La2Au3Sb (Fmmm); r2SCAN; electronic density of states at the Fermi level N(E_F): 0.37 per eV per atom
Fe3Ir3Si2 (R3m); r2SCAN; electronic density of states at the Fermi level N(E_F): 0.49 per eV per atom
BaIn2Sn2 (I4/mmm); r2SCAN; electronic density of states at the Fermi level N(E_F): 0.44 per eV per atom
Ga2CuRh4Sc (No. 123); r2SCAN; electronic density of states at the Fermi level N(E_F): 0.37 per eV per atom
Ca2AuZnN (P21/m); r2SCAN; electronic density of states at the Fermi level N(E_F): 0.35 per eV per atom
GaNbMg14 (No. 38); r2SCAN; electronic density of states at the Fermi level N(E_F): 0.38 per eV per atom
CrBiSe2 (No. 166); r2SCAN+rVV10; electronic density of states at the Fermi level N(E_F): 0.14 per eV per atom
Sn4BiSe7 (No. 8); r2SCAN+rVV10; electronic density of states at the Fermi level N(E_F): 0.38 per eV per atom